Simulation summary

r2SCAN gives monoclinic MgZn3Hg2Te2Se4 (No. 8) a conduction-band effective mass of 0.09 m_0. rSCAN predicts that tetragonal CaMgPb2P4 (No. 82) ((1+1) SL) has a conduction-band effective mass of 0.15 m_0. HSE06 gives monoclinic ordered Hf0.5Zr0.5O2 (No. 6) ((1+1) SL) a conduction-band effective mass of 1.11 m_0. LDA predicts that tetragonal Ga2Se2S (No. 109) has a conduction-band effective mass of 0.20 m_0.